DFT results

With r2SCAN+rVV10, we obtain for the (111) surface of AlI3Cl6 (C2/c) a surface energy of 0.15 J m⁻².